Calculated properties

LDA gives Ga4PN3 (P-43m, No. 215) an energy of mixing ΔE_mix (reference states: GaP and GaN, both in space group F-43m) of 208.9 meV atom⁻¹.